Simulation summary

When KLaTe2 (space group R-3m) is calculated with r2SCAN+rVV10, the net magnetic moment μ is 0.00 μ_B/atom.
When LiGdMg6Ga8Al8O32 (space group P1) is calculated with r2SCAN (remark: the magnetic order is undecided), the net magnetic moment μ is 0.12 μ_B/atom.
When WO3 (space group R3) is calculated with r2SCAN, the net magnetic moment μ is 0.00 μ_B/atom.
We ran r2SCAN on Zr4TcPd11 (space group I4/mmm) and found that its net magnetic moment μ is 0.00 μ_B/atom.
When InAl(BO3)2 (space group R-3) is calculated with HSE06, the net magnetic moment μ is 0.00 μ_B/atom.
We ran r2SCAN on SrHfF6 (space group Fm-3m) and found that its net magnetic moment μ is 0.00 μ_B/atom.
We ran r2SCAN on NbGeSb (space group Pnma) and found that its net magnetic moment μ is 0.00 μ_B/atom.
We ran HSEsol on Cd7Zn24AlPTe31 (space group Cm) and found that its net magnetic moment μ is 0.00 μ_B/atom.
We ran r2SCAN on Li2NiGe (space group F-43m) and found that its net magnetic moment μ is 0.00 μ_B/atom.
We ran r2SCAN+U on RhTiCl6 (space group C2) and found that its net magnetic moment μ is 0.00 μ_B/atom.
We ran r2SCAN on Nb8Ga3N4 (space group P-6m2) and found that its net magnetic moment μ is 0.00 μ_B/atom.
When LiCuO2 (space group P21/c) is calculated with r2SCAN+U, the net magnetic moment μ is 0.00 μ_B/atom.